formula & theory & shortest interatomic distance to Pd at the equilibrium adsorption site (lowest in energy) [Å] & adatom height at the lowest-energy site, relative to the outermost atom of the clean surface [Å] & Bader charge in the ground-state adsorption site [e] & abs(μ_spin) on the adatom (Hirshfeld, lowest site) [μB] & E_hcp − E_fcc [eV] \\
\hline
single Si atom adsorbed on Pd(111) & GGA-PBEsol & 2.26 & 1.58 & 1.02 & 0.00 & -0.067 \\